Calculated properties

| compound | system | theory | remark | net per-cycle W growth at 100 °C [atoms/nm²] | net per-cycle W growth at 200 °C [atoms/nm²] | net per-cycle W growth at 300 °C [atoms/nm²] |
|---|---|---|---|---|---|---|
| thermal ALD of tungsten on W(110) with WOCl₄ as the precursor, followed by O₂ and then CH₃OH | doses: 10 Pa for 2 s then 100 Pa for 10 s then 100 Pa for 10 s, with 5 s purges | a mean-field microkinetic model on RPBE//rev-vdW-DF2 (worse than guessing on published processes) | this model missed its lab check; saturation is unsure, as dense layers rebuild the surface; no growth of W, with solid WO3 favoured; that may be false, as this functional puts deposition too far uphill | 0.00 | 0.00 | 0.00 |